LiK5Se3 in P-62m, at 2 GPa / HSE06@PBE / computed band gap 2.27 eV